DFT results

HSE06 with r²SCAN's spin-orbit shift run on 1L-In2Se3-up/1L-BiI3 finished: calculated energy gap of BiI3 = 2.164 eV, calculated energy gap of In2Se3-up = 1.504 eV
r²SCAN+rVV10 run on Rh (001) coating on scheelite-type CaWO4 (001) (remark: this method failed a lab check: a work of adhesion's change between two substrates) finished: work of interfacial separation per unit area = 1.01 J/m2, W_adh (upper limit 2 × metal surface energy) = 1.01 J/m2, Young–Dupré contact angle = 132 °